{"compound": "cubic TiNiSb (111)", "space_group": "F-43m", "method": "DFT-r2SCAN", "surface formation energy [J/m²]": 1.17}
{"compound": "tetragonal BaGa8", "space_group": "I4/mmm", "method": "DFT-r2SCAN", "mass density [g/cm3]": 5.91, "decomposition energy ΔEd (compound minus competing phases) [meV per atom]": 211, "cohesive energy per atom [eV atom⁻¹]": 2.82, "electronic density of states at the Fermi level N(EF) [per eV per atom]": 0.34}
{"compound": "RbGe4Nb16Te16", "space_group": "P4/m", "method": "r2SCAN+rVV10", "magnetic moment [μ_B/atom]": 0.00}
{"compound": "NiTiTe2", "space_group": "P3m1", "method": "DFT-r2SCAN", "calculated band gap [eV]": 0.22}
{"compound": "monoclinic Er4Mg7Ge6", "space_group": "C2/m", "method": "DFT-r2SCAN", "bulk modulus B [GPa]": 68}
{"compound": "GdGa2", "space_group": "P6/mmm", "method": "DFT-r2SCAN", "mass density [g/cm3]": 7.71, "decomposition energy ΔEd (compound minus competing phases) [meV per atom]": -81, "cohesive energy per atom [eV atom⁻¹]": 3.98, "electronic density of states at the Fermi level N(EF) [per eV per atom]": 0.36}
{"compound": "orthorhombic CaRhPdSi", "space_group": "Cmcm", "method": "DFT-r2SCAN", "modulus of rigidity [GPa]": 46, "elastic modulus [GPa]": 123}
{"compound": "Al7Si28BC28N8", "space_group": "P3m1", "method": "DFT-HSE06", "calculated band gap [eV]": 2.77}
{"compound": "monoclinic TaNi2Pd", "space_group": "P21/m", "method": "DFT-r2SCAN", "bulk modulus B [GPa]": 237}
{"compound": "triclinic Sr8HgSn7O24", "space_group": "P-1", "method": "r2SCANh", "magnetic moment [μ_B/atom]": 0.00}
{"compound": "orthorhombic Cr2Si", "space_group": "Fddd", "method": "revTPSS", "atomic volume [Å³ per atom]": 11.5}
{"compound": "monoclinic Hg2P2Se6", "space_group": "C2/c", "method": "r2SCAN+U+rVV10", "atomic volume [Å³ per atom]": 27.8}